{"compound": "orthorhombic diantimony triselenide", "space_group": "#62", "method": "r2SCAN+rVV10", "ρ_calc [g cm⁻³]": 5.74, "formation energy with respect to competing phases [meV per atom]": -51, "energy of cohesion [eV per atom]": 3.03, "measured": "density 5.81 g/cm³ (orthorhombic), cohesive energy 2.82 eV per atom (heats of formation)"}
{"compound": "NaMgPdAgSb2", "space_group": "#160", "method": "r2SCAN+rVV10", "ρ_calc [g cm⁻³]": 6.29, "formation energy with respect to competing phases [meV per atom]": 84, "energy of cohesion [eV per atom]": 3.09, "electronic DOS g(EF) [per eV per atom]": 0.46}
{"compound": "La2Pd5Au12", "space_group": "#166", "method": "r²SCAN", "ρ_calc [g cm⁻³]": 14.59, "formation energy with respect to competing phases [meV per atom]": 30, "energy of cohesion [eV per atom]": 4.08, "electronic DOS g(EF) [per eV per atom]": 0.34}
{"compound": "TiMoGeSi3", "space_group": "#99", "method": "r²SCAN", "ρ_calc [g cm⁻³]": 5.90, "formation energy with respect to competing phases [meV per atom]": 152, "energy of cohesion [eV per atom]": 5.05, "electronic DOS g(EF) [per eV per atom]": 0.26}
{"compound": "MgTaN2", "space_group": "#194", "method": "r²SCAN", "ρ_calc [g cm⁻³]": 9.39, "formation energy with respect to competing phases [meV per atom]": 68, "energy of cohesion [eV per atom]": 6.09, "electronic DOS g(EF) [per eV per atom]": 0.22}
{"compound": "epsilon-iron monosilicide", "space_group": "#198", "method": "r²SCAN", "ρ_calc [g cm⁻³]": 6.35, "energy of cohesion [eV per atom]": 4.94, "electronic DOS g(EF) [per eV per atom]": 0.327, "measured": "density 6.1 g/cm³ (300 K)"}
{"compound": "K2CaHgSbAs", "space_group": "Pmc21", "method": "r2SCAN+rVV10", "ρ_calc [g cm⁻³]": 4.96, "energy of cohesion [eV per atom]": 2.49}
{"compound": "LiCu3Tc6Te3S8", "space_group": "#167", "method": "r²SCAN", "ρ_calc [g cm⁻³]": 5.03, "formation energy with respect to competing phases [meV per atom]": 24, "energy of cohesion [eV per atom]": 4.46}
{"compound": "boron nitride", "space_group": "#194", "method": "r²SCAN", "ρ_calc [g cm⁻³]": 2.19, "formation energy with respect to competing phases [meV per atom]": -1219, "energy of cohesion [eV per atom]": 6.87, "measured": "density 2.25 g/cm³ (layered, graphite-like), cohesive energy 6.6 eV per atom (hexagonal)"}
{"compound": "Ca3Y3Bi2Se4", "space_group": "#164", "method": "rev-vdW-DF2", "ρ_calc [g cm⁻³]": 5.72, "formation energy with respect to competing phases [meV per atom]": 21, "electronic DOS g(EF) [per eV per atom]": 0.22}
{"compound": "HfTiCuAl5", "space_group": "#25", "method": "r²SCAN", "ρ_calc [g cm⁻³]": 5.66, "formation energy with respect to competing phases [meV per atom]": 8, "energy of cohesion [eV per atom]": 4.55, "electronic DOS g(EF) [per eV per atom]": 0.27}
{"compound": "calcium monocarbide", "space_group": "#71", "method": "r²SCAN", "ρ_calc [g cm⁻³]": 2.48, "formation energy with respect to competing phases [meV per atom]": 154, "energy of cohesion [eV per atom]": 4.93, "electronic DOS g(EF) [per eV per atom]": 0.59}
{"compound": "LaNiO3", "space_group": "R-3c", "method": "PBEsol", "ρ_calc [g cm⁻³]": 7.46, "formation energy with respect to competing phases [meV per atom]": -58, "electronic DOS g(EF) [per eV per atom]": 0.38, "measured": "density 7.219 g/cm³ (rhombohedral)"}
{"compound": "yttrium tungstate", "space_group": "#15", "method": "r²SCAN", "ρ_calc [g cm⁻³]": 6.68, "formation energy with respect to competing phases [meV per atom]": -19, "energy of cohesion [eV per atom]": 6.76, "measured": "Y2W3O12 (Pbcn): density 4.4 g/cm³"}
{"compound": "K2MgSiO4", "space_group": "#29", "method": "r2SCAN+rVV10", "ρ_calc [g cm⁻³]": 2.82, "formation energy with respect to competing phases [meV per atom]": -17, "energy of cohesion [eV per atom]": 5.20}
{"compound": "UOsTe", "space_group": "F-43m", "method": "r2SCAN+rVV10", "ρ_calc [g cm⁻³]": 13.19, "formation energy with respect to competing phases [meV per atom]": 539, "energy of cohesion [eV per atom]": 5.85, "electronic DOS g(EF) [per eV per atom]": 0.14}